Calculated properties

hybrid DFT (HSE06) gives monoclinic Mo2PtO8 in #13 a calculated band gap of 2.39 eV.